Q: What does HSE12s give for Y₃CoAl₃Sn₂ (P6̄2m)?
A: The theoretical band gap is 0.00 eV.

Task: estimate the HSE12s+SOC result for Pt₃SSe₃Te₂ (P3m1).
Answer: theoretical band gap 0.00 eV

Q: What does HSEsol give for SrCuAsF (P4/nmm) ([100]–[001] shear strain: +2.25%)?
A: The theoretical band gap is 0.00 eV.

Q: What does B1WC give for Li₃Bi (P6₃/mmc) (at the lattice parameters of Li₃Sb)?
A: The theoretical band gap is 0.94 eV.
Measurements on unstrained Li3Bi (Fm-3m) find a band gap of 0.7 eV (thermal gap).

Q: What does HSE06 give for Fe₃Ni (P6₃/mmc) (remark: not the ground state)?
A: The theoretical band gap is 0.00 eV.

Q: What does HISS give for Ti₄ZrRh (P4/mmm) (at the lattice parameters of Hf₄ZrRh)?
A: The theoretical band gap is 0.00 eV.

Task: estimate the r2SCAN result for Ge₃C (R3̄m).
Answer: theoretical band gap 0.00 eV

Q: What does HISS give for AgAuN4Te2 (P-1)?
A: The theoretical band gap is 0.70 eV.